First-principles data

With r2SCAN meta-GGA, we obtain for CoNiAs [#129] an absorption of a small sphere in water (400 to 700 nm) of 17 μm²/μm³ and an absorption of a small sphere in water (700 to 1350 nm) of 4.0 μm²/μm³.
With r2SCAN meta-GGA, we obtain for LaNiRhSi2 [#129] an absorption of a small sphere in water (400 to 700 nm) of 16 μm²/μm³ and an absorption of a small sphere in water (700 to 1350 nm) of 6.7 μm²/μm³.
With r²SCAN+rVV10, we obtain for SrAg3Sb2 [#12] an absorption of a small sphere in water (400 to 700 nm) of 11 μm²/μm³ and an absorption of a small sphere in water (700 to 1350 nm) of 5.0 μm²/μm³.
With r2SCAN meta-GGA, we obtain for Rh2Ga [P63/mmc] an absorption of a small sphere in water (400 to 700 nm) of 15 μm²/μm³ and an absorption of a small sphere in water (700 to 1350 nm) of 4.4 μm²/μm³.
Calculations on La2PtCu3Sn4 [#115] with r2SCAN meta-GGA yield an absorption of a small sphere in water (400 to 700 nm) of 18 μm²/μm³ and an absorption of a small sphere in water (700 to 1350 nm) of 6.7 μm²/μm³.
Calculations on ordered Ba2Sb0.5P0.5 [#123] with r²SCAN+rVV10 yield an absorption of a small sphere in water (400 to 700 nm) of 9.5 μm²/μm³ and an absorption of a small sphere in water (700 to 1350 nm) of 5.4 μm²/μm³.
With r2SCAN meta-GGA, we obtain for SrMg6Ag6 [#71] an absorption of a small sphere in water (400 to 700 nm) of 25 μm²/μm³ and an absorption of a small sphere in water (700 to 1350 nm) of 1.5 μm²/μm³.
With r2SCAN meta-GGA, we obtain for TaNi4P2 [P42/mnm] an absorption of a small sphere in water (400 to 700 nm) of 15 μm²/μm³ and an absorption of a small sphere in water (700 to 1350 nm) of 6.1 μm²/μm³.
Calculations on SmCo3B2 [#191] with r2SCAN meta-GGA yield an absorption of a small sphere in water (400 to 700 nm) of 16 μm²/μm³ and an absorption of a small sphere in water (700 to 1350 nm) of 4.6 μm²/μm³.
With r2SCAN meta-GGA, we obtain for CaPb2PtO6 [#65] an absorption of a small sphere in water (400 to 700 nm) of 13 μm²/μm³ and an absorption of a small sphere in water (700 to 1350 nm) of 6.7 μm²/μm³.
With r2SCAN meta-GGA, we obtain for Ca5PdIn4 [#123] an absorption of a small sphere in water (400 to 700 nm) of 29 μm²/μm³ and an absorption of a small sphere in water (700 to 1350 nm) of 5.7 μm²/μm³.
With r2SCAN meta-GGA, we obtain for HfZrCuSi4 [Cmcm] an absorption of a small sphere in water (400 to 700 nm) of 11 μm²/μm³ and an absorption of a small sphere in water (700 to 1350 nm) of 4.2 μm²/μm³.
Calculations on Nb4InSiC2 [#187] with r2SCAN meta-GGA yield an absorption of a small sphere in water (400 to 700 nm) of 11 μm²/μm³ and an absorption of a small sphere in water (700 to 1350 nm) of 5.4 μm²/μm³.
Calculations on NaMn3V4O12 [#12] with r²SCAN+U yield an absorption of a small sphere in water (400 to 700 nm) of 10 μm²/μm³ and an absorption of a small sphere in water (700 to 1350 nm) of 11 μm²/μm³.
Calculations on LuRh2 Laves phase with r2SCAN meta-GGA yield an absorption of a small sphere in water (400 to 700 nm) of 13 μm²/μm³ and an absorption of a small sphere in water (700 to 1350 nm) of 3.0 μm²/μm³.
With r2SCAN meta-GGA, we obtain for Ta6NiRh [#200] an absorption of a small sphere in water (400 to 700 nm) of 9.1 μm²/μm³ and an absorption of a small sphere in water (700 to 1350 nm) of 2.8 μm²/μm³.
With r2SCAN meta-GGA, we obtain for Zr6PdSb2 [#189] an absorption of a small sphere in water (400 to 700 nm) of 16 μm²/μm³ and an absorption of a small sphere in water (700 to 1350 nm) of 4.4 μm²/μm³.
Calculations on SrMg6Cu2 [#123] with r2SCAN meta-GGA yield an absorption of a small sphere in water (400 to 700 nm) of 12 μm²/μm³ and an absorption of a small sphere in water (700 to 1350 nm) of 2.3 μm²/μm³.
With r2SCAN meta-GGA, we obtain for Sc2ZnAl [#225] an absorption of a small sphere in water (400 to 700 nm) of 16 μm²/μm³ and an absorption of a small sphere in water (700 to 1350 nm) of 3.0 μm²/μm³.
With r2SCAN meta-GGA, we obtain for MgTiAu2 [#225] an absorption of a small sphere in water (400 to 700 nm) of 18 μm²/μm³ and an absorption of a small sphere in water (700 to 1350 nm) of 7.8 μm²/μm³.
Calculations on Sc2Mo2C3 [#12] with r2SCAN meta-GGA yield an absorption of a small sphere in water (400 to 700 nm) of 14 μm²/μm³ and an absorption of a small sphere in water (700 to 1350 nm) of 5.6 μm²/μm³.
Calculations on PdAg8Au3 [#10] with r2SCAN meta-GGA yield an absorption of a small sphere in water (400 to 700 nm) of 36 μm²/μm³ and an absorption of a small sphere in water (700 to 1350 nm) of 1.6 μm²/μm³.
Calculations on BaPdPtSb2 [#139] with r²SCAN+rVV10 yield an absorption of a small sphere in water (400 to 700 nm) of 21 μm²/μm³ and an absorption of a small sphere in water (700 to 1350 nm) of 8.6 μm²/μm³.
Calculations on ordered La3AsTe0.5S1.5 [#12] with r²SCAN+rVV10 yield an absorption of a small sphere in water (400 to 700 nm) of 12 μm²/μm³ and an absorption of a small sphere in water (700 to 1350 nm) of 26 μm²/μm³.